Q: What does PBEsol give for Pca2₁ ZrO₂ with 6.25% Zn on cation sites, compensated by vacancies on 3.12% of O sites (fully relaxed, one Zr₃₀Zn₂O₆₂ SQS, uniform shift-across (SA) switching path through Pbcm, O passing through the cation planes) (remark: not checked against measurements; includes an atom's hop to another site)?
A: The switching barrier is 132.6 meV per formula unit, the energy of the reversed state relative to the start, with the dopants left in place is 24.3 meV per formula unit and the spontaneous polarization (half the charge switched along c) is 71.8 μC/cm².

Task: estimate the r2SCAN result for Pca2₁ Hf₀.₅Zr₀.₅O₂ with 6.25% La on cation sites, compensated by vacancies on 1.56% of O sites (biaxially strained (-2%) (111) film, single Hf₁₅Zr₁₅La₂O₆₃ SQS, coherent polarization reversal through the tetragonal structure) (remark: not checked against measurements).
Answer: switching barrier 60.8 meV per formula unit, energy of the reversed state relative to the start, with the dopants left in place 52.6 meV per formula unit and spontaneous polarization (half the charge switched along c) 46.4 μC/cm²

Task: estimate the r2SCAN+rVV10 result for wurtzite AlN with Sc on 41.7% of the cation sites ((0001) film at -3% biaxial strain, one quasi-random Al28Sc20N48 cell, lowest unconstrained path found for polarization reversal in 48 formula units) (remark: not checked against measurements).
Answer: switching barrier 67.9 meV per formula unit

Q: What does r2SCAN give for wurtzite GaN with Ge on 12.5% of the cation sites and compensating vacancies on 4.17% of the cation sites (stress-free, one quasi-random Ga40Ge6N48 cell, lowest unconstrained path found for polarization reversal in 48 formula units) (remark: not checked against measurements)?
A: The switching barrier is 102.6 meV per formula unit.

Task: estimate the PBEsol result for FE-phase HfO₂ (Pca21) with [Al] = 12.5% of cation sites, compensating [V_O] = 3.12% of O sites and the dopants filling consecutive cation c-planes one by one (Hf₂₈Al₄O₆₂ simulation cell under stress-free conditions, homogeneous 180° switching with the roles of the ferroelectric and spacer layers reversed) (remark: not checked against measurements).
Answer: switching barrier 48.4 meV per formula unit, energy of the reversed state relative to the start, with the dopants left in place 36.5 meV per formula unit and spontaneous polarization (half the charge switched along c) 37.2 μC/cm²

Task: estimate the HSE06 on r2SCAN+rVV10 geometries result for polar orthorhombic (Pca21) HfO₂ with In on 3.12% of the cation sites and Nb on 3.12% of the cation sites (zero stress, one Hf₃₀InNbO₆₄ SQS supercell, best unconstrained minimum-energy path found for switching 32 f.u.) (remark: not checked against measurements).
Answer: switching barrier 69.6 meV per formula unit

Q: What does PBEsol give for polar orthorhombic (Pca21) HfO2 with Sc on 6.25% of the cation sites and compensating vacancies on 1.56% of the O sites ((001) film at -3% biaxial strain, one quasi-random Hf30Sc2O63 cell, uniform polarization reversal through the tetragonal structure) (remark: not checked against measurements)?
A: The switching barrier is 62.1 meV per formula unit, the energy of the reversed state relative to the start, with the dopants left in place is 6.4 meV per formula unit and the spontaneous polarization (half the charge switched along c) is 59.2 μC/cm².

Task: estimate the r2SCAN+rVV10 result for Pca2₁ Hf₀.₅Zr₀.₅O₂ with 12.5% Dy on cation sites, compensated by vacancies on 3.12% of O sites (zero stress, one Hf₁₄Zr₁₄Dy₄O₆₂ SQS supercell, best unconstrained minimum-energy path found for switching 32 f.u.) (remark: not checked against measurements).
Answer: switching barrier 65.6 meV per formula unit

Q: What does HSE06 on r2SCAN+rVV10 geometries give for polar orthorhombic (Pca21) ZrO2 ((111) film at -1% biaxial strain, uniform polarization reversal with oxygen crossing the cation planes, through Pbcm) (remark: not checked against measurements)?
A: The switching barrier is 157.8 meV per formula unit.

Q: What does PBEsol give for wurtzite GaN doped with 4.17% Yb on the cation sites (fully relaxed, one Ga₄₆Yb₂N₄₈ SQS, uniform switching through the layered hexagonal (P6_3/mmc) structure) (remark: not checked against measurements)?
A: The switching barrier is 431.8 meV per formula unit, the energy of the reversed state relative to the start, with the dopants left in place is 0.0 meV per formula unit and the spontaneous polarization (half the charge switched along c) is 131.2 μC/cm².

Task: estimate the HSE06 on r2SCAN+rVV10 geometries result for wurtzite Al0.83Sc0.17N with Lu on 4.17% of the cation sites (stress-free, one quasi-random Al38Sc8Lu2N48 cell, lowest unconstrained path found for polarization reversal in 48 formula units) (remark: not checked against measurements).
Answer: switching barrier 70.8 meV per formula unit

Task: estimate the LDA result for polar orthorhombic (Pca21) Hf0.5Zr0.5O2 with Ce on 18.8% of the cation sites (stress-free, one quasi-random Hf13Zr13Ce6O64 cell, uniform polarization reversal with the polar and spacer layers swapping roles) (remark: not checked against measurements).
Answer: switching barrier 16.7 meV per formula unit, energy of the reversed state relative to the start, with the dopants left in place 2.8 meV per formula unit and spontaneous polarization (half the charge switched along c) 45.7 μC/cm²

Task: estimate the r2SCAN result for polar orthorhombic Hf₀.₅Zr₀.₅O₂ (space group 29) with a cation-site Ti fraction of 6.25% ((001) film, -3% biaxial strain, Hf₁₅Zr₁₅Ti₂O₆₄ SQS cell, homogeneous polarization switching with polar and spacer layers interchanged) (remark: not checked against measurements).
Answer: switching barrier 72.1 meV per formula unit, energy of the reversed state relative to the start, with the dopants left in place 0.2 meV per formula unit and spontaneous polarization (half the charge switched along c) 63.4 μC/cm²

Task: estimate the r2SCAN+rVV10 result for polar orthorhombic (Pca21) HfO2 with Ca on 3.12% of the cation sites and compensating vacancies on 1.56% of the O sites ((001) film at +1% biaxial strain, one quasi-random Hf31CaO63 cell, lowest unconstrained path found for polarization reversal in 32 formula units) (remark: not checked against measurements; the path passes a structure below both polar states).
Answer: switching barrier 32.2 meV per formula unit

Q: What does r2SCAN+rVV10 give for Pca2₁ Hf₀.₅Zr₀.₅O₂ with 9.38% Ca on cation sites, compensated by vacancies on 4.69% of O sites (fully relaxed, one Zr₁₅Hf₁₄Ca₃O₆₁ SQS, uniform shift-across (SA) switching path through Pbcm, O passing through the cation planes) (remark: not checked against measurements; a more distorted form of the stress-free polar phase is lower)?
A: The switching barrier is 129.1 meV per formula unit, the energy of the reversed state relative to the start, with the dopants left in place is -10.4 meV per formula unit and the spontaneous polarization (half the charge switched along c) is 73.2 μC/cm².

Task: estimate the r2SCAN result for polar orthorhombic (Pca21) ZrO₂ with In on 12.5% of the cation sites and Nb on 12.5% of the cation sites (zero stress, one Zr₂₄In₄Nb₄O₆₄ SQS supercell, best unconstrained minimum-energy path found for switching 32 f.u.) (remark: not checked against measurements).
Answer: switching barrier 21.9 meV per formula unit

Task: estimate the r2SCAN+rVV10 result for Pca2₁ Hf₀.₅Zr₀.₅O₂ with 6.25% Ga on cation sites, compensated by vacancies on 1.56% of O sites ((001) film, εxx = εyy = -2%, single SQS cell (Hf₁₅Zr₁₅Ga₂O₆₃), lowest unconstrained switching pathway found, 32 f.u. switched) (remark: not checked against measurements; the path passes a structure below both polar states).
Answer: switching barrier 31.7 meV per formula unit

Task: estimate the r2SCAN+rVV10 result for polar orthorhombic (Pca21) HfO₂ with Lu on 12.5% of the cation sites and Ta on 12.5% of the cation sites (fully relaxed, one Hf₂₄Lu₄Ta₄O₆₄ SQS, uniform shift-across (SA) switching path through Pbcm, O passing through the cation planes) (remark: not checked against measurements).
Answer: switching barrier 157.4 meV per formula unit, energy of the reversed state relative to the start, with the dopants left in place 0.0 meV per formula unit and spontaneous polarization (half the charge switched along c) 67.8 μC/cm²

Task: estimate the LDA result for Pca21-phase ZrO₂ doped with 3.12% Y and 3.12% Sc (cation-site basis) and containing 1.56% compensating O vacancies (O-site basis) (fully relaxed, one Zr₃₀YScO₆₃ SQS, uniform shift-across (SA) switching path through Pbcm, O passing through the cation planes) (remark: not checked against measurements).
Answer: switching barrier 133.7 meV per formula unit, energy of the reversed state relative to the start, with the dopants left in place 2.2 meV per formula unit and spontaneous polarization (half the charge switched along c) 66.3 μC/cm²

Task: estimate the PBEsol result for Pca2₁ Hf₀.₅Zr₀.₅O₂ with 6.25% Sc on cation sites, compensated by vacancies on 1.56% of O sites ((111) layer under equibiaxial strain of 0%, one Hf₁₅Zr₁₅Sc₂O₆₃ special quasi-random cell, domain-wall-free switching through Pbcm with oxygen displaced across the cation layers) (remark: not checked against measurements).
Answer: switching barrier 152.0 meV per formula unit, energy of the reversed state relative to the start, with the dopants left in place 2.3 meV per formula unit and spontaneous polarization (half the charge switched along c) 66.5 μC/cm²

Q: What does PBEsol give for wurtzite-structure AlN containing 4.17 at.% calcium and 4.17 at.% zirconium relative to total cations (zero stress, one Al₄₄Ca₂Zr₂N₄₈ SQS supercell, best unconstrained minimum-energy path found for switching 48 f.u.) (remark: not checked against measurements)?
A: The switching barrier is 79.9 meV per formula unit.

Task: estimate the HSE06 on r2SCAN+rVV10 geometries result for polar orthorhombic (Pca21) HfO₂ with In on 12.5% of the cation sites and Nb on 12.5% of the cation sites (mechanically free, single SQS configuration Hf₂₄In₄Nb₄O₆₄, uniform polarization flip, spacer layers turn polar and polar layers turn into spacers) (remark: not checked against measurements; may be too low, as this method's own top may lie elsewhere).
Answer: switching barrier 16.8 meV per formula unit

Task: estimate the HSE06 on r2SCAN+rVV10 geometries result for wurtzite-structure GaN containing 25 at.% zinc and 25 at.% titanium relative to total cations (zero stress, one Ga₂₄Zn₁₂Ti₁₂N₄₈ SQS supercell, best unconstrained minimum-energy path found for switching 48 f.u.) (remark: not checked against measurements).
Answer: switching barrier 82.8 meV per formula unit

Task: estimate the r2SCAN result for orthorhombic Pca2_1 HfO₂:Sc (6.25% of cation sites) with compensating vacancies on 1.56% and additional uncompensated vacancies on 1.56% of the O sites (zero stress, one Hf₃₀Sc₂O₆₂ SQS supercell, best unconstrained minimum-energy path found for switching 32 f.u.) (remark: not checked against measurements; a path that begins at a vacancy wasn't tried).
Answer: switching barrier 56.8 meV per formula unit

Q: What does HSE06 on r2SCAN+rVV10 geometries give for ZrO₂:(Ga,F) in the polar Pca2₁ phase, 3.12% cation-site Ga and 1.56% anion-site F (mechanically free, single SQS configuration Zr₃₁GaO₆₃F, uniform polarization flip, spacer layers turn polar and polar layers turn into spacers) (remark: not checked against measurements; the band's highest image may be no saddle; may be too low, as this method's own top may lie elsewhere; another path to the same state is lower)?
A: The switching barrier is 46.0 meV per formula unit.

Task: estimate the LDA result for Pca21-phase HfO₂ doped with 6.25% Al and 3.12% Ce (cation-site basis) and containing 1.56% compensating O vacancies (O-site basis) (zero stress, one Hf₂₉Al₂CeO₆₃ SQS supercell, best unconstrained minimum-energy path found for switching 32 f.u.) (remark: not checked against measurements).
Answer: switching barrier 37.4 meV per formula unit

Q: What does LDA give for wurtzite AlN with Y on 16.7% of the cation sites ((0001) film at +1% biaxial strain, one quasi-random Al40Y8N48 cell, uniform polarization reversal through the layered hexagonal structure) (remark: not checked against measurements)?
A: The switching barrier is 299.0 meV per formula unit and the energy of the reversed state relative to the start, with the dopants left in place is 3.8 meV per formula unit.

Task: estimate the r2SCAN result for Pca2₁ ZrO₂ with 6.25% Sc on cation sites, compensated by vacancies on 1.56% of O sites ((111) film, εxx = εyy = +3%, single SQS cell (Zr₃₀Sc₂O₆₃), lowest unconstrained switching pathway found, 32 f.u. switched) (remark: not checked against measurements; the polar phase is strongly distorted; its saddle is one of uniform reversal).
Answer: switching barrier 12.5 meV per formula unit

Task: estimate the r2SCAN+rVV10 result for polar orthorhombic (Pca21) Hf₀.₅Zr₀.₅O₂ with Y on 6.25% of the cation sites and Ta on 6.25% of the cation sites (stress-free, single Hf₁₄Zr₁₄Y₂Ta₂O₆₄ special quasirandom structure, collective polarization reversal through the nonpolar tetragonal intermediate) (remark: not checked against measurements).
Answer: switching barrier 52.9 meV per formula unit, energy of the reversed state relative to the start, with the dopants left in place -4.1 meV per formula unit and spontaneous polarization (half the charge switched along c) 53.1 μC/cm²

Task: estimate the PBEsol result for polar orthorhombic ZrO₂ (space group 29) with a cation-site Sn fraction of 18.8% (fully relaxed, one Zr₂₆Sn₆O₆₄ SQS, uniform shift-across (SA) switching path through Pbcm, O passing through the cation planes) (remark: not checked against measurements).
Answer: switching barrier 134.7 meV per formula unit, energy of the reversed state relative to the start, with the dopants left in place 1.6 meV per formula unit and spontaneous polarization (half the charge switched along c) 73.9 μC/cm²

Q: What does HSE06 on r2SCAN+rVV10 geometries give for Pca21-phase ZrO₂ doped with 6.25% Y and 6.25% Ga (cation-site basis) and containing 3.12% compensating O vacancies (O-site basis) (fully relaxed, one Zr₂₈Y₂Ga₂O₆₂ SQS, uniform shift-across (SA) switching path through Pbcm, O passing through the cation planes) (remark: not checked against measurements)?
A: The switching barrier is 167.4 meV per formula unit.

Q: What does r2SCAN give for Pca2₁ HfO₂ with 3.12% Sr on cation sites, compensated by vacancies on 1.56% of O sites ((111) film, εxx = εyy = +2%, single SQS cell (Hf₃₁SrO₆₃), lowest unconstrained switching pathway found, 32 f.u. switched) (remark: not checked against measurements; the path passes a structure below both polar states)?
A: The switching barrier is 32.1 meV per formula unit.